MnV2Co6Ge3 in Immm by DFT-PBEsol => mixing energy relative to MnCo2Ge and VCo2Ge in the Fm-3m structure -6.251 meV/atom, Poisson's ratio (Voigt–Reuss–Hill average) 0.324, polycrystalline longitudinal sound velocity 6.237 km s⁻¹, transverse wave speed c_T in a polycrystalline solid 3.186 km s⁻¹, Debye temperature Θ_D from the average sound velocity 470.9 K
LaYCu2Hf4N8 in Amm2 by DFT-HSE06 => theoretical energy band gap 1.10 eV
ordered In0.4Ga0.6As0.2Sb0.8(100) slab in Imm2, 8.7 Å thick layer by WC (remark: doubtful: it includes the strain energy of another functional's geometry) => surface energy 0.50 J m⁻²
Fe6Co2Pd3Ni in P4mm by DFT-PBEsol => bulk modulus 200 GPa
HfZrCu3(010) slab in Cmcm, 12.6 Å thick layer by DFT-r2SCAN => density of states within about 0.2 eV of the Fermi energy 0.515 states/eV per atom
Cu8P(100) slab in I4/mmm, 15.1 Å thick layer by DFT-PBEsol => work function φ 4.36 eV
Au2Ag3 in Fdd2 by DFT-PBEsol => density of states within about 0.2 eV of the Fermi energy 0.289 states/eV per atom
Ru3PtGeSi3 in P4mm by r²SCAN+SOC (remark: doubtful: it includes the strain energy of another functional's geometry) => formation energy -0.37 eV per atom